1. H-passivated Si(100)-2×1 with each dimer atom bonded to one H, reaction Si-H* + Hf(MeCp)2Me(OMe) → Si-Me* + HfH(MeCp)2(OMe) (Hf(MeCp)2Me(OMe) = methoxo(methyl)bis(methylcyclopentadienyl)hafnium), 1.18 nm² supercell: r2SCAN+rVV10 (remark: not checked against measurements) ΔE, separated reactants → adsorbed products -0.84 eV, reaction energy from the separated reactants to the separated products -0.25 eV, energy required to desorb the gaseous product 0.59 eV
2. clean copper (111) surface, reaction MoO2Br2 → MoO2Br* + Br*, 0.88 nm² supercell: rev-vdW-DF2//r2SCAN+rVV10 (remark: not checked against measurements) ΔE, separated reactants → adsorbed products -1.50 eV
3. AlBr_ads → Al_ads + Br_ads on the (110) surface of molybdenum: optB88-vdW//rev-vdW-DF2 (remark: this method puts whole depositions too far uphill) energy of reaction with all species adsorbed separately -0.49 eV
4. 2×1-reconstructed Si₀.₅Ge₀.₅(100) surface, one F per dimer atom, etch step (*Ge)(*Si)SiF2 + F(g) → (*Ge)SiF3 + *Si• (F• breaking the Si-Si back bond; once the site has reacted with 1 F2), initial bond lengths of one Si at the site: Si–F 1.59 and 1.59 Å, Si–Si 2.34 Å, Si–Ge 2.38 Å, 1.22 nm² surface cell: HSE06-D3(BJ)//r2SCAN+rVV10 with a CCSD(T) cluster correction (remark: not checked against measurements; one random arrangement of the alloy; the path was followed in a higher electronic state) reaction energy referenced to the separated reactants -3.93 eV
5. CH₃CH₂CH* → CH₃CH₂C* + H* on Ru(10-11): rev-vdW-DF2 (remark: not checked against measurements) energy of reaction with all species adsorbed separately -0.94 eV
6. reaction Ir(acac)3* → Ir(CH3C(O)CHC(CH2)O)(acac)2* + H* on Si-terminated IrSi(011) (axes b < a < c), acac: acetylacetonate: r2SCAN+rVV10//rev-vdW-DF2 (remark: this method puts whole depositions too far uphill) energy of reaction with all species adsorbed separately -1.82 eV
7. reaction NH2* + NH* → NH3* + N* on N/Ti-terminated TiN(100): RPBE//rev-vdW-DF2 (remark: not checked against measurements) energy of reaction with all species adsorbed separately 1.06 eV
8. reaction SiN(C(CH3)(NCH(CH3)2))(CH(CH3)2)* → iPr-amd* + Si* on Ni/Si-terminated NiSi(111), iPr-amd: N,N'-diisopropylacetamidinate: optB88-vdW//rev-vdW-DF2 (remark: not checked against measurements) energy of reaction with all species adsorbed separately -0.29 eV
9. dissociation of adsorbed HN(CH₃)₂ into adsorbed CH₃NHCH₂ and an adsorbed H atom on Ni-terminated δ-Ni₂Si(100) (axes b < a < c): RPBE//rev-vdW-DF2 (remark: not checked against measurements) energy of reaction with all species adsorbed separately 0.66 eV
10. otherwise adsorbate-free AlN(10-10) surface, reaction C2H5* + H* → C2H6(g) (recombinative desorption) at two bonded surface atoms (Al-C2H5 and N-H), 1.23 nm² surface cell: RPBE//r2SCAN+rVV10 (remark: not checked against measurements) overall reaction energy, products separated 0.84 eV, reaction energy, final state = products on the surface before desorption 0.98 eV, energy of desorption of the gaseous product -0.14 eV
11. amorphous HfO2 with 6.7 OH per nm², reaction O-H* + Ru(tmm)(CO)3 → O-Ru(CO)3(tmm·H)* (Ru(tmm)(CO)3 = tricarbonyl(trimethylenemethane)ruthenium) at a full inhibitor layer of acetic acid (bound by AcOH + OH* → C2H3O2* + H2O; 6.7 per nm²), less one molecule per cell,, 1.19 nm² cell: HSE06-D3(BJ)//r2SCAN+rVV10 (remark: not checked against measurements; a surface atom is drawn up, over an unknown barrier; one patch of a glass that a learned potential made) ΔE, separated reactants → adsorbed products 0.73 eV
12. reaction Al(dmap)* → Al* + dmap* on Al-terminated θ-CuAl2(001), dmap: 1-dimethylamino-2-propoxide: optB88-vdW//rev-vdW-DF2 (remark: this method puts whole depositions too far uphill) energy of reaction with all species adsorbed separately -0.24 eV
13. SiH₃I(a) → SiH₂I(a) + H(a) on the Si-terminated (110) face of Mo₃Si: RPBE//rev-vdW-DF2 (remark: not checked against measurements) energy of reaction with all species adsorbed separately 0.42 eV
14. α-cristobalite SiO₂(101) surface with a single-silanol density of 4.9 nm⁻², reaction O-H* + O-AlCl2* → (O)2AlCl* + HCl (later ligand exchange; following O-H* + AlCl3 → O-AlCl2* + HCl; the grafted Al is bonded to one O and one OH of the surface), 1.63 nm² surface cell: ωB97M-V//r2SCAN+rVV10 with a CCSD(T) cluster correction (remark: not checked against measurements) overall reaction energy, products separated 1.38 eV, reaction energy, final state = products on the surface before desorption 1.21 eV, energy of desorption of the gaseous product 0.17 eV
15. hydrogen loss from adsorbed SiH₄ (SiH₄* → SiH₃* + H*) on the Si-terminated C54-TiSi₂(111) slab carrying 3.7 preadsorbed N(CH₃)₂/nm², surface cell area 1.36 nm²: rev-vdW-DF2 (remark: not checked against measurements; an adsorbed state may be short-lived; it may split as it lands) energy of reaction with all species adsorbed separately -0.33 eV
16. SiO* + * → O* + Si* on Al/Ni-terminated NiAl(110), with * a surface site: RPBE//rev-vdW-DF2 (remark: not checked against measurements) energy of reaction with all species adsorbed separately 0.24 eV
17. the reaction SiHN(CH3)2* → N(CH3)2* + SiH* on Si-terminated hexagonal MoSi2(10-11): optB88-vdW//rev-vdW-DF2 (remark: not checked against measurements) energy of reaction with all species adsorbed separately -0.03 eV
18. CH₂N* → HCN* + H* on Rh(111): RPBE//rev-vdW-DF2 (remark: not checked against measurements) energy of reaction with all species adsorbed separately 0.16 eV
19. a-Si₃N₄ with 4.3 NH₂/nm² and 4.3 NH/nm², reaction RuCpEt(CO)2 → Ru(C5H5)Et(CO)* + CO (RuCpEt(CO)2 = dicarbonyl(cyclopentadienyl)(ethyl)ruthenium) at a full inhibitor layer of acetylacetone (enol) (bound by Hacac + NH2* → C5H7O2* + NH3; 3.4 per nm²), less one molecule per cell,, 1.16 nm² supercell: ωB97M-V//r2SCAN+rVV10 (remark: not checked against measurements; its edge-sharing tetrahedra may be unusually reactive; one patch of a glass that a learned potential made; the slab has a lower form) ΔE, separated reactants → adsorbed products 1.55 eV, reaction energy from the separated reactants to the separated products 1.62 eV
20. Br-covered Ir(111) (3.9 Br atoms per nm² on the terrace), etch step *IrBr + *Br → IrBr2(g) (the Ir is an adatom, and takes Br from the terrace), 1.02 nm² surface cell: RPBE//r2SCAN+rVV10 (remark: not checked against measurements; its electronic state is in doubt; the open-shell product is less sure) ΔE_rxn including desorption of the products 2.96 eV, ΔE_des of the gaseous product 3.13 eV
21. the reaction AlH(N(CH3)2)2* → AlH(N(CH3)2)* + N(CH3)2* on Al/Rh-terminated RhAl(110): rev-vdW-DF2 (remark: this method puts whole depositions too far uphill) energy of reaction with all species adsorbed separately 0.60 eV
22. CH₃C(CH₂)(CH₃)N(a) → CH₃C(CH₂)CH₃(a) + N(a) on the Al-terminated (110) face of Al₃Ta: rev-vdW-DF2 (remark: not checked against measurements) energy of reaction with all species adsorbed separately 0.37 eV
23. otherwise H-terminated 4H-SiC(000-1) with bilayer steps, reaction C2H4(g) → C2H4* (addition to dangling bonds; one C atom bonds to the bare site) at a bare Si atom at a step's edge, neighbouring Si capped by H, 2.62 nm² simulation cell: ωB97M-V//r2SCAN+rVV10 (remark: not checked against measurements) energy of reaction, from isolated reactants to product -1.03 eV
24. the reaction AlHCl2* → AlCl2* + H* on Al-terminated Al3Ti(110): optB88-vdW//rev-vdW-DF2 (remark: this method puts whole depositions too far uphill) energy of reaction with all species adsorbed separately 0.06 eV